Compound  Symmetry  Functional  Result
In3Au8Ca  R3m, no. 160  r2SCAN meta-GGA  interband imaginary permittivity ε″ at 0.5 eV 106; interband imaginary permittivity ε″ at 0.75 eV 50; interband imaginary permittivity ε″ at 1 eV 32; interband imaginary permittivity ε″ at 1.25 eV 32; interband imaginary permittivity ε″ at 1.5 eV 26; interband imaginary permittivity ε″ at 2 eV 15
Mn4AgS8  F-43m, no. 216  r2SCAN meta-GGA  interband imaginary permittivity ε″ at 3 eV 12; interband imaginary permittivity ε″ at 5 eV 5.9
NbRhPt2  P4/mmm  r2SCAN meta-GGA  interband imaginary permittivity ε″ at 3 eV 41; interband imaginary permittivity ε″ at 5 eV 8.4
Zn23Y6  Fm-3m, no. 225  r2SCAN meta-GGA  interband imaginary permittivity ε″ at 0.5 eV 51; interband imaginary permittivity ε″ at 0.75 eV 45; interband imaginary permittivity ε″ at 1 eV 44; interband imaginary permittivity ε″ at 1.25 eV 43; interband imaginary permittivity ε″ at 1.5 eV 38; interband imaginary permittivity ε″ at 2 eV 24
Ba2AgIrO6  Fm-3m  r2SCAN meta-GGA  interband imaginary permittivity ε″ at 0.5 eV 14; interband imaginary permittivity ε″ at 0.75 eV 6.9; interband imaginary permittivity ε″ at 1 eV 3.5; interband imaginary permittivity ε″ at 1.25 eV 2.6; interband imaginary permittivity ε″ at 1.5 eV 1.8; interband imaginary permittivity ε″ at 2 eV 3.7
Ca2Pd4Ge3Bi  P-4m2, no. 115  r2SCAN meta-GGA  interband imaginary permittivity ε″ at 0.5 eV 76; interband imaginary permittivity ε″ at 0.75 eV 52; interband imaginary permittivity ε″ at 1 eV 39; interband imaginary permittivity ε″ at 1.25 eV 24; interband imaginary permittivity ε″ at 1.5 eV 17; interband imaginary permittivity ε″ at 2 eV 10
Cu4Zr2HfSi4  Immm, no. 71  r2SCAN meta-GGA  interband imaginary permittivity ε″ at 3 eV 18; interband imaginary permittivity ε″ at 5 eV 11
Ag2LaSr2  P4/mbm, no. 127  r2SCAN meta-GGA  interband imaginary permittivity ε″ at 0.5 eV 59; interband imaginary permittivity ε″ at 0.75 eV 46; interband imaginary permittivity ε″ at 1 eV 33; interband imaginary permittivity ε″ at 1.25 eV 20; interband imaginary permittivity ε″ at 1.5 eV 16; interband imaginary permittivity ε″ at 2 eV 13
Rh3MnV2  Cmmm, no. 65  r2SCAN meta-GGA  interband imaginary permittivity ε″ at 0.5 eV 56; interband imaginary permittivity ε″ at 0.75 eV 43; interband imaginary permittivity ε″ at 1 eV 46; interband imaginary permittivity ε″ at 1.25 eV 51; interband imaginary permittivity ε″ at 1.5 eV 40; interband imaginary permittivity ε″ at 2 eV 40
ScPd2Si  Pnma  r2SCAN meta-GGA  interband imaginary permittivity ε″ at 0.5 eV 41; interband imaginary permittivity ε″ at 0.75 eV 33; interband imaginary permittivity ε″ at 1 eV 31; interband imaginary permittivity ε″ at 1.25 eV 33; interband imaginary permittivity ε″ at 1.5 eV 23; interband imaginary permittivity ε″ at 2 eV 20
CuHfLaAs3  P21/m, no. 11  r2SCAN meta-GGA  interband imaginary permittivity ε″ at 0.5 eV 35; interband imaginary permittivity ε″ at 0.75 eV 19; interband imaginary permittivity ε″ at 1 eV 12; interband imaginary permittivity ε″ at 1.25 eV 10; interband imaginary permittivity ε″ at 1.5 eV 15; interband imaginary permittivity ε″ at 2 eV 12
γ-Zn11Co2  -  r2SCAN meta-GGA  interband imaginary permittivity ε″ at 0.5 eV 29; interband imaginary permittivity ε″ at 0.75 eV 30; interband imaginary permittivity ε″ at 1 eV 27; interband imaginary permittivity ε″ at 1.25 eV 30; interband imaginary permittivity ε″ at 1.5 eV 45; interband imaginary permittivity ε″ at 2 eV 36